Simulation summary

We ran LAK on r²SCAN geometries on a Ga atom (bonded to 4 O; 3.21 Å from the defect) at an O vacancy holding two H (charge +2; as one H on metal and a hydroxyl; the missing O was bonded to 2 Ga and 2 Zn; nearest metals Ga at 1.8 Å, Ga at 1.9 Å, Zn at 2.6 Å, Zn at 3.4 Å and Zn at 3.6 Å) in a-InGaZnO4 (low density, 5.24 g/cc) (remark: such values missed their lab check; a learned potential made the glass; includes a lasting rearrangement of the glass) and found that its C_Q(⁷¹Ga) is 17.1 MHz.